DFT results

formula	symmetry	system	theory	remark	result
InGaZnO4	R3m	+0.5% biaxial strain in the (10-10) plane	DFT (PBEsol)	-	strain-induced change in total energy 0.313 meV per atom; average in-plane stress (tensile positive) 1.190 GPa
La2MnPt3As4	P-4m2	no spin	WC	doubtful: it includes the strain energy of another functional's geometry	E − E_FM (FM-initialized reference) 674.4 meV per Mn atom
Nb2NiPt	P2/m, No. 10	+1.5% biaxial strain in the (001) plane	r2SCAN meta-GGA	-	lattice strain perpendicular to the (001) planes -1.279 %
BaAl2TiO6	R-3, No. 148	-	HLE16	-	calculated smallest direct gap 3.164 eV
Cu2CdTiSeS3	P1, No. 1	-	r2SCAN meta-GGA	-	mass per unit volume 4.598 g/cc; mean nearest-neighbour (NN) spacing 2.334 angstrom; lattice parameter along the a axis 5.497 angstrom; lattice parameter b 5.539 angstrom; cell length c 6.716 angstrom; ⟨d⟩ from the Ti site to its 4 NNs 2.330 angstrom
Sc3WN4	P2/c	-	r2SCAN meta-GGA	-	E_f -1.8 eV atom⁻¹
ordered ZrSiTe0.5Se0.25S0.25	Imm2, No. 44	-	DFT (PBEsol)	-	near-Fermi-level density of states (DOS, window half-width ≈ 0.4 eV) 0.182 states/eV per atom; energy difference ΔE with respect to the I4mm ordered configuration 18.87 meV per atom
Rb3CrH6	Fm-3m, No. 225	-	HSE06 hybrid DFT	-	lowest ω_opt(Γ) (< 0 if imaginary) 67.29 1/cm
CoPtPdNi5	P4/mmm	-	EAM (force field)	-	Hill shear modulus 59.09 GPa; VRH-averaged elastic modulus E 159.7 GPa; elastic modulus C11 236.9 GPa; elastic modulus C12 153.0 GPa; elastic modulus C13 159.9 GPa; elastic modulus C33 197.9 GPa
Rh4NiCu5	P3m1, No. 156	-1% biaxial strain in the (0001) plane	DFT (PBEsol)	-	lattice parameter along the a axis 2.581 angstrom; cell length c 21.16 angstrom; mass per unit volume 10.72 g/cc; mean nearest-neighbour (NN) spacing 2.540 angstrom; minimum distance from Rh to its nearest neighbors 2.541 angstrom; maximum distance from Rh to its first-shell neighbors 2.661 angstrom
SrAuAs	P-6m2	+2.4% biaxial strain in the (0001) plane, other dimensions held	DFT (PBEsol)	-	near-Fermi-level density of states (DOS, window half-width ≈ 0.2 eV) 0.062 states/eV per atom; strain-induced change in total energy 17.08 meV per atom; average in-plane stress (tensile positive) 4.528 GPa
Pb3Sn2S3Te2	R3m	-	DFT (PBEsol)	-	E_f -0.4 eV atom⁻¹